Q: What does HSE06 hybrid DFT give for Cs₃TeO₄F [P-43m, No. 215]?
A: The cell volume per atom is 26.8 Å3/atom.

Task: estimate the r2SCAN+D3(BJ) result for Zr₃S₂Se₂Te₂ [C2/m, No. 12].
Answer: cell volume per atom 27.0 Å3/atom